formula & symmetry & system & method & remark & result \\
\hline
CdCo2F6 & P-31m & - & DFT-PBEsol & doubtful: the gap is so narrow that the bands may be inverted & harmonic average of the effective mass of holes over crystal directions 4.853 m0 \\
Ag$_{2}$CdSiSeTe$_{3}$ & Cm, No. 8 & - & DFT-PBEsol & doubtful: the gap is so narrow that the bands may be inverted & harmonic average of the effective mass of holes over crystal directions 0.276 m0 \\
BaCaAg$_{2}$TeSF$_{2}$ & Imm2, No. 44 & - & PBEsol+D3(BJ) & - & harmonic average of the effective mass of holes over crystal directions 0.576 m0 \\
Bi$_{2}$Sb$_{2}$S$_{3}$Te$_{3}$ & Pm, No. 6 & ultrathin sheet, N = 2 layers & rVV10 & doubtful & harmonic average of the effective mass of holes over crystal directions 0.568 m0 \\
Ba2PbF6 & Immm & - & MGGAC & - & harmonic average of the effective mass of holes over crystal directions 2.970 m0 \\
SrCaGe$_{4}$O$_{10}$ & P1, No. 1 & - & TASK & doubtful & harmonic average of the effective mass of holes over crystal directions 2.792 m0 \\
CaMgSn2P4O16 & C2/m & - & DFT (r2SCAN) & doubtful & harmonic average of the effective mass of holes over crystal directions 2.152 m0 \\
Cu3VSSe3 & R3m & - & SCAN & - & harmonic average of the effective mass of holes over crystal directions 0.580 m0 \\
LiRhSe2 & P-3m1 & - & DFT (LDA) & - & harmonic average of the effective mass of holes over crystal directions 0.894 m0 \\
MgBrAt & C2/m, No. 12 & ultrathin sheet, N = 2 layers & rVV10 & doubtful & harmonic average of the effective mass of holes over crystal directions 0.435 m0 \\
SrPb$_{2}$Te$_{2}$Se & C2/m, No. 12 & - & DFT-PBEsol & - & harmonic average of the effective mass of holes over crystal directions 0.308 m0; SrPb$_{2}$Te$_{3}$–SrPb$_{2}$Se$_{3}$ mixing energy (P$\bar{3}$m1 endmembers as reference) 4.784 meV per atom \\
Al$_{5}$P$_{2}$Sb$_{3}$ & Imm2, No. 44 & - & DFT (LDA) & - & harmonic average of the effective mass of holes over crystal directions 0.317 m0 \\
silicon(IV) sulfide & P4$_{2}$/nmc, No. 137 & - & rev-vdW-DF2 & - & harmonic average of the effective mass of holes over crystal directions 0.923 m0; G$_{VRH}$ 21.10 GPa; isotropic Young's modulus in the Voigt–Reuss–Hill (VRH) scheme 52.99 GPa; C$_{11}$ 176.5 GPa; C$_{12}$ -7.37 GPa; C$_{13}$ 11.04 GPa \\
gamma-CsPbI3 & Pnma & - & DFT-PBEsol & - & harmonic average of the effective mass of holes over crystal directions 0.811 m0 \\
KNa$_{2}$Au$_{3}$P$_{2}$ & R$\bar{3}$m, No. 166 & - & DFT (r2SCAN) & - & harmonic average of the effective mass of holes over crystal directions 0.259 m0; G$_{VRH}$ 12.06 GPa; isotropic Young's modulus in the Voigt–Reuss–Hill (VRH) scheme 32.40 GPa; C$_{11}$ 45.11 GPa; C$_{12}$ 27.04 GPa; C$_{13}$ 24.97 GPa \\
KNaTl$_{2}$Cl$_{8}$ & I$\bar{4}$, No. 82 & - & DFT (r2SCAN) & doubtful & harmonic average of the effective mass of holes over crystal directions 2.816 m0 \\